First-principles data

r²SCAN gives V6Mn5Ni in Immm a mean atomic volume of 13.0 Å3/atom.
r²SCAN gives SrYMg6 in Amm2 a mean atoms-in-molecules (AIM) charge on Sr of 1.13 e, a mean atoms-in-molecules (AIM) charge on Y of 1.08 e and a mean atoms-in-molecules (AIM) charge on Mg of -0.37 e.